{"compound": "AuScO2", "space_group": "#166", "method": "DFT-PBEsol", "ΔH_f [eV per atom]": -2.28}
{"compound": "InCdBiBr6", "space_group": "P312", "method": "DFT-PBEsol", "ΔH_f [eV per atom]": -0.88}